{"formula": "LiBaScP2", "sg": "I-4m2", "xc": "HSE", "computed smallest direct gap [eV]": 1.698, "hole mass (harmonic mean over directions) [m_e]": 0.634}
{"formula": "Ta4NbBi", "sg": "Amm2", "xc": "GGA-PBEsol", "density of states within about 0.4 eV of the Fermi level [states/eV per atom]": 0.734, "highest zone-centre vibration of the computed cell [cm⁻¹]": 211.4, "energy of mixing from Nb5Bi and Ta5Bi in the Cmmm structure [meV/atom]": 5.908}
{"formula": "HfTi2Pt9", "sg": "P-3m1", "xc": "HSE", "computed band gap [eV]": 0.00}
{"formula": "MgScAu2", "sg": "P63/mmc", "xc": "r²SCAN", "density [g/cm³]": 10.00, "mean distance to the nearest neighbour [Å]": 2.768, "lattice constant a [Å]": 4.546, "lattice constant c [Å]": 8.593, "shortest distance from Au to another atom [Å]": 2.728}
{"formula": "SrNi2Cu3", "sg": "P6/mmm", "xc": "PET-OMat-S (machine-learned potential)", "bulk modulus [GPa]": 96}
{"formula": "Ga7As4Sb3", "sg": "R3m", "xc": "PET-OMat-S+D3(BJ) (machine-learned potential)", "remark": "without LO-TO splitting", "highest zone-center phonon frequency [cm⁻¹]": 262}
{"formula": "Mg2PH", "sg": "R-3m", "xc": "vdW-DF", "shear modulus (Hill average) [GPa]": 24.77, "Young's modulus (Hill average) [GPa]": 62.49, "elastic constant C11 [GPa]": 92.21, "elastic constant C12 [GPa]": 16.27, "elastic constant C13 [GPa]": 20.27}
{"formula": "Ta2WMoP4", "sg": "P-6m2", "xc": "GGA-PBEsol", "volume [Å³ per atom]": 14.8}
{"formula": "CuCNSe", "sg": "P63mc", "xc": "HSE", "computed smallest direct gap [eV]": 3.154}
{"formula": "In2Ga2NSb3", "sg": "Cm", "case": "at 3 GPa", "xc": "HSE", "volume [Å³ per atom]": 25.0}
{"formula": "Nb3SeS8", "sg": "C2/m", "xc": "r2SCAN+D3(BJ)", "lowest optical phonon at the zone centre (negative if imaginary) [cm⁻¹]": 32.53}
{"formula": "Mg2CdZnSe4", "sg": "Amm2", "xc": "r2SCAN+D4", "remark": "without LO-TO splitting", "highest zone-center phonon frequency [cm⁻¹]": 307}